Within DFT-r2SCAN, monoclinic Ti₈In₂Sb (C2/m) is found to have a states at the Fermi level per eV per atom of its element (Ti 3d) of 0.59, a states at the Fermi level per eV per atom of its element (In 5s) of 0.011, a states at the Fermi level per eV per atom of its element (In 5p) of 0.17, a states at the Fermi level per eV per atom of its element (Sb 5s) of 0.007 and a states at the Fermi level per eV per atom of its element (Sb 5p) of 0.075.